Simulation summary

| Formula | Space group | System | Method | Remark | Result |
|---|---|---|---|---|---|
| dissociation of surface-bound cyclo[CH(SiI3)CHCHCHCH] into cyclo[CH(SiI2)CHCHCHCH]* and I* on NiSi2(111) terminated by Si | - | - | rev-vdW-DF2 | this method missed its lab check | transition-state energy relative to the adsorbed reactant 0.69 eV; apparent activation energy relative to the gas-phase reactant -1.00 eV |
| aqueous oxidation of the Si-Si bond of Si(OH)-Si under the dimer of a nine-atom cage cut from Si(100) and capped with H (a cluster model of silicon) by peracetic acid | - | microsolvated by 3 additional waters, etchant at 1 mol L⁻¹, alternative to the lowest-energy path found, oxidation in a single step | r2SCAN-D4/SMD//B3LYP-D4 | this method missed its lab check | maximum Gibbs energy rise from the reactants or any minimum to a later transition state at 25 °C 48.8 kJ mol⁻¹ |
| gas-phase dissociative electron attachment e⁻ + ZrCp(OH)2 → ZrCp(OH) + OH⁻ | - | - | ωB97M-V//ωB97X-D3(BJ) | not checked against measurements | thermochemical onset at 0 K 3.80 eV |
| gas-phase dissociative electron attachment e⁻ + SiMe3(Me-amd) → SiMe3 + Me-amd⁻ | - | Me-amd: N,N'-dimethylacetamidinato | r2SCAN-D4//ωB97X-D3(BJ) | not checked against measurements | thermochemical onset at 0 K 2.17 eV |
| methylated amorphous SiO2 with 2.8 Si-CH3/nm² and 1.4 OH/nm² (model of SiOCH) | - | trichloro(cyclopentadienyl)hafnium adsorbed, surface cell area 1.45 nm² | transition-state theory on r2SCAN+rVV10 | not checked against measurements; one patch of a glass that a learned potential made; the slab may have a lower form | Ea(molecular desorption, 250 °C) in the Arrhenius rate law 0.68 eV; log10(A_des / s⁻¹) for molecular desorption at 250 °C 18.6; log10 of the rate coefficient for molecular desorption in s⁻¹ at 150 °C 10.5; log10 of the rate coefficient for molecular desorption in s⁻¹ at 250 °C 12.1 |
| uncovered TiC(100) compared with amorphous SiO2 having an OH density of 4.1 nm⁻² | - | initial uptake of HfCl4 after the inhibitor butanethiol (100 Pa; a layer with a one-molecule gap in each cell wherever it stays), precursor supplied at 10 Pa | transition-state theory on rev-vdW-DF2//r2SCAN+rVV10 (no better than guessing on published processes) | this method missed its lab check on sticking probabilities; first steps on ideal surfaces, not a film's selectivity; one patch of a glass that a learned potential made; the slab has a lower form; this approach missed its lab check on selectivity | log₁₀ of the uptake selectivity ratio, TiC(100) over SiO2, at 150 °C 0.1; log₁₀ of the uptake selectivity ratio, TiC(100) over SiO2, at 250 °C 0.4; log₁₀ of the uptake selectivity ratio, TiC(100) over SiO2, at 350 °C 1 |
| gaseous Ta(NMe2)4 | - | name: tetrakis(dimethylamido)tantalum | PBE0-D3(BJ)//ωB97X-D3(BJ) | not checked against measurements; the ion is at best metastable | adiabatic electron affinity -0.50 eV; VDE (anion) 0.71 eV |
| 4H-SiC(000-1), with one H on each top C atom | - | recoil ejection of CH from the surface, COM kick to CH along the outward normal, 3 C-Si bonds to slab, group's C at depth 1.10 Å from topmost atom, A_cell = 0.98 nm², T = 0 K | r2SCAN meta-GGA | not checked against measurements | single-point removal energy of neutral CH with no geometry optimization 10.53 eV |
| *SiClI → *SiI + *Cl on NbSi2(10-12) (Si-terminated) | - | - | rev-vdW-DF2 | not checked against measurements; a pose with a barely broken bond is lower | reaction energy for separately adsorbed reactants and products -0.85 eV |
| H2O on Ge(100)-(2×1) where every dimer carries one SH on one atom and one H on the other, the SH always on the same side of the row | - | 0.78 intact molecules per nm² | RPBE-D3//r2SCAN+rVV10 | not checked against measurements | adsorption energy (negative if bound) -0.36 eV |
| beta-Si3N4 | P63/m | Si on N's site, charge +2, spin 1/2, on the N site with 3 Si at a mean 1.73 Å, about C1 symmetry, nucleus: N with 3 Si at 1.70 to 1.76 Å, 2.76 Å from the atom with the most spin | HSE06 hybrid DFT | - | l = 1 component of the spin population in the atom's PAW sphere 0.078 electrons |
| polar orthorhombic HfO2 | Pca21, no. 29 | Ar(i), lowest-energy state along the hop path | DFT (PBEsol) | not checked against measurements | relaxation volume in charge state 0 17.6 Å³ |
| substitutional defect Mn_Hf in an unsupported 1T-HfSe2 sheet one monolayer thick | - | - | rev-vdW-DF2 | such values missed their lab check | (0/-) CTL above the VBM 0.51 eV; (0/-) CTL below the CBM 0.06 eV; position of the 0/-1 defect transition level relative to E_vac -5.18 eV; (-/2-) CTL above the VBM 1.00 eV; (-/2-) CTL below the CBM -0.43 eV; position of the -1/-2 defect transition level relative to E_vac -4.69 eV |
| InSb | F-43m, no. 216 | cleavage along the (110) plane, indium and antimony in the top layer of each fracture surface, split between planes spaced 2.32 Å apart | PBEsol on rescaled r2SCAN geometries | not checked against measurements | relaxed W_sep (1×1 cell, total for the two surfaces) 0.884 J m⁻²; rigid W_sep (both faces together, unrelaxed) 1.546 J m⁻²; peak cohesive stress in unrelaxed cleavage, approximated by the stress at r2SCAN's peak-stress opening 9.58 GPa |
| surface step C2H4* + O* → CH2CH* + OH* on the (10-15) face of ruthenium | - | - | rev-vdW-DF2 | not checked against measurements | reaction energy for separately adsorbed reactants and products 0.32 eV |
| Ni3Si | Pm-3m, no. 221 | C(i) | RPBE | not checked against measurements | ΔEf relative to the most stable C site (Ni-rich limit set by E_f = 0 for a native defect) 0.00 eV; ΔEf relative to the most stable C site (Si-rich limit set by E_f = 0 for a native defect) 0.00 eV; formation energy relative to the most stable C site, at the midpoint of the chemical potential range 0.00 eV |
| WSi2 | I4/mmm, no. 139 | suspended (101)-oriented film, 1.19 nm in thickness,, 12 atomic layers thick, terminated on each side by Si 0.99 Å above the next W plane before relaxation, current in the [1-1-1] direction at 300 K | PBEsol + non-self-consistent spin-orbit coupling on rescaled r2SCAN geometries | not checked against measurements | ballistic conductance per unit width 6.26 G₀/nm; ballistic conductance normalised to cross-sectional area 0.409 ×10¹⁵ S/m²; specific ballistic conductance (G/A) divided by its bulk value 2.50; conductivity normalised by its bulk value at the same constant τ 1.12 |
| O_i defect in amorphous In-Ga-Zn oxide, cation ratio In:Ga:Zn = 1:1:2 | - | at a site where it rests at charge 0 as a peroxide ion, with O bonded to Ga at 2.14 Å, Zn at 2.16 Å, In at 2.22 Å, and O bonded to Ga at 1.91 Å, Zn at 2.10 Å, Zn at 2.11 Å | DD-PBE0 | a learned potential made the glass; not checked against measurements, and a related check on crystals missed; a single hole may be bound too weakly; one site in one model | effective two-electron correlation energy (U_eff) -0.82 eV |
| H-on-O substitution in a metal-insulator-metal stack (monoclinic HfO2(010), Mo(110) electrodes, 5.6 added O/nm²) | - | at interface 1, 1.8 Å away from the last atomic plane of the electrode, bonded to 2×Hf and 1×Mo, 9.4×10¹³ cm⁻² | LAK | one site in one model | number of electrons donated to the metal gate by the defect, Bader partitioning 0.45; net Bader charge of the H atom -0.65 e |
| gas-phase dissociation Si2 → Si + Si | - | parent molecule: disilicon | r2SCAN-D4//ωB97X-D3(BJ) | not checked against measurements | bond cleavage energy at 0 K 3.34 eV |
| Fe-doped polar orthorhombic Hf0.5Zr0.5O2 (Pca2₁) with Fe on 12.5% of cation sites and charge-compensating vacancies on 3.12% of O sites | - | unstressed, one Hf14Zr14Fe4O62 SQS, uniform polarization inversion, polar → tetragonal → reversed polar | HSE06 on r2SCAN+rVV10 geometries | not checked against measurements | activation barrier for ferroelectric switching 73.0 meV per formula unit |
| precursor complex for the gas-phase CuCl + SiH2 → Cu(SiH2Cl) insertion | - | spin multiplicity 1 | ωB97X-D3(BJ) | - | entropy relative to the separated reactants at 298 K and 1 bar -137.6 J/(mol K); Σq_Hirshfeld (atoms of reactant 1) -0.19 e |
| Pt | Fm-3m, no. 225 | suspended (111)-oriented film, 0.68 nm in thickness,, thickness 3 ML, temperature 300 K, current direction [10-1] | RPBE on rescaled PBEsol geometries | not checked against measurements | width-normalised ballistic conductance for a chemical potential shift of -0.2 eV 18.1 G₀/nm; width-normalised ballistic conductance for a chemical potential shift of -0.1 eV 18.4 G₀/nm; width-normalised ballistic conductance for a chemical potential shift of +0.1 eV 14.8 G₀/nm; width-normalised ballistic conductance for a chemical potential shift of +0.2 eV 14.4 G₀/nm |
| underdense amorphous InGaZnO4 of density 5.53 g/cm³ | - | In atom (neighbours O at 2.05, 2.05, 2.09, 2.13 and 2.46 Å; nearest metal In at 3.28 Å; 4.41 Å from the defect) at interstitial H (charge 0; as H on metal; nearest metals Zn at 1.8 Å, In at 2.2 Å, In at 3.0 Å, Zn at 3.1 Å and Zn at 3.3 Å) | HSE06 on r2SCAN geometries | a learned potential made the glass; the structure isn't a minimum in HSE06; this form is never the stable one in HSE06 | s-projected atomic spin population (PAW sphere) -0.003 electrons; p contribution to the atom's net spin in its projector augmented-wave (PAW) sphere -0.001 electrons; atomic d spin population ρd within the PAW radius 0.003 electrons |
| amorphous phase of In-Ga-Zn-O with 1:1:4 cation stoichiometry | - | O atom (neighbours Zn at 1.97 Å (which has 5 O), Zn at 1.97 Å (4 O), Zn at 2.00 Å (4 O); H at 2.26 Å; 2.26 Å from the defect) with the most spin in its sphere at interstitial H (charge 0; as H on metal; nearest metals Zn at 1.8 Å, Zn at 1.9 Å, Zn at 2.9 Å, Zn at 2.9 Å and Ga at 3.2 Å) | HSE06 on r2SCAN geometries | a learned potential made the glass; this form is never the stable one in HSE06 | s-projected atomic spin population (PAW sphere) 0.009 electrons; p contribution to the atom's net spin in its projector augmented-wave (PAW) sphere 0.262 electrons |
| solid Zr(C12H26N2O2)(OiPr)2 (C12H26N2O2 has SMILES CN(CCN(C)CC(C)(C)[O-])CC(C)(C)[O-]) | - | molecular solid, P-1, 2 f.u. per primitive cell, assumed isostructural with the titanium analogue | r2SCAN-D4//rev-vdW-DF2 | the same calculation in rev-vdW-DF2 missed its lab check on differences between like compounds | electronic energy change on sublimation (no vibrational terms) 107.0 kJ mol⁻¹; Δ_subH at 298 K (approximated by static Δ_subE − 2RT) 102.0 kJ mol⁻¹; dispersion component (D4) of the static energy of sublimation 74.3 kJ mol⁻¹ |
| dissociation of BH2N(C(CH3)(NCH3))(CH3)* into Me-amd* and BH2* on Ir(111) | - | Me-amd: N,N'-dimethylacetamidinate | rev-vdW-DF2 | not checked against measurements; a bond is so stretched that an adsorbate may be little more than its pieces | reaction energy for separately adsorbed reactants and products 0.20 eV |
| the reaction SiBr3CH3* → SiBr3* + CH3* on Si-terminated C54-TiSi2(111) | - | - | rev-vdW-DF2 | - | breaking C-Si bond distance at the TS 2.64 Å; absolute value of the transition-state imaginary frequency, frozen slab 214 cm-1; net Bader charge of the adsorbate at the transition state -0.49 e; ZPE difference between transition state and initial state -0.07 eV |
| amorphous phase of In-Ga-Zn-O with 3:2:1 cation stoichiometry | - | O atom (neighbours Ga at 1.83 Å (which has 4 O), Zn at 1.86 Å (4 O), In at 2.17 Å (6 O); 2.95 Å from the defect) at an O vacancy (charge 0; the missing O was bonded to 2 In and 1 Zn; nearest metals In at 1.6 Å, In at 2.3 Å, Ga at 2.8 Å, Zn at 2.9 Å and Ga at 3.4 Å) | LAK on r2SCAN geometries | such values missed their lab check; a learned potential made the glass | electric quadrupole coupling constant C_Q of the O-17 nucleus 4.50 MHz; electric field gradient asymmetry parameter 0.10 |
| gas-phase ion-pair formation e⁻ + RuCp(allyl)(CO) → RuCp(CO)⁺ + allyl⁻ + e⁻ | - | - | r2SCAN-D4//ωB97X-D3(BJ) | not checked against measurements | thermochemical onset at 0 K 9.70 eV |
| formation of the CFI2⁺/F⁻ ion pair in electron collisions with free CF2I2 molecules | - | - | CCSD(T)//ωB97X-D3(BJ) | not checked against measurements | thermochemical onset at 0 K 8.99 eV |
| a-GeS2 | - | reaction S-S + HF → S-F + H-S of one molecule with one S-S bond, at one 2.06 Å bond picked for a low transition state, with the attacked S bonded to 2 S, and the leaving S to 1 S and 1 Ge at an angle of 96° to the bond | r2SCAN+rVV10 | this method missed its lab check on reaction energies; a learned potential made the glass | reaction energy relative to the gas-phase molecule and the pristine glass (negative = exothermic) 1.22 eV |